{"formula": "Al2O3 in non-crystalline form", "case": "reaction Al-O + NH3 → Al-NH2 + H-O of one molecule with one Al-O bond, prior to adsorption, one representative bond of length 1.82 Å between the Al to be attacked (bound to 5 O) and the leaving O (bound to 3 Al, at 118° and 132° to the bond)", "xc": "r²SCAN+rVV10", "remark": "a learned potential made the glass", "QTAIM charge of the attacked Al center [e]": 2.51, "partial charge (Bader) on the leaving O [e]": -1.66}
{"formula": "amorphous AlN", "case": "reaction Al-N + H2 → Al-H + H-N of one molecule with one Al-N bond, at one 2.04 Å bond picked for a low transition state, with the attacked Al bonded to 4 N, and the leaving N to 4 Al at angles of 87°, 114° and 116° to the bond, before the molecule comes", "xc": "r²SCAN+rVV10", "remark": "a learned potential made the glass", "QTAIM charge of the attacked Al center [e]": 2.39, "partial charge (Bader) on the leaving N [e]": -2.38}
{"formula": "Al2SiO5 in non-crystalline form", "case": "reaction Al-O + H2O → Al-OH + H-O of one molecule with one Al-O bond, reactant geometry, molecule beside one Al–O bond (1.92 Å) picked for low saddle-point energy, attacked Al bound to 5 O, leaving O shared by 3 Al, angles of 124° and 127° with this bond", "xc": "r²SCAN+rVV10", "remark": "a learned potential made the glass", "QTAIM charge of the attacked Al center [e]": 2.53, "partial charge (Bader) on the leaving O [e]": -1.66, "AIM charge on the oxygen atom from the reactant molecule [e]": -1.36, "transferred-H Bader charge [e]": 0.65}
{"formula": "HfAl2O5 in non-crystalline form", "case": "reaction Al-O + NH3 → Al-NH2 + H-O of one molecule with one Al-O bond, prior to adsorption, one representative bond of length 1.82 Å between the Al to be attacked (bound to 5 O) and the leaving O (bound to 3 Al, at 98° and 132° to the bond)", "xc": "r²SCAN+rVV10", "remark": "a learned potential made the glass", "QTAIM charge of the attacked Al center [e]": 2.52, "partial charge (Bader) on the leaving O [e]": -1.66}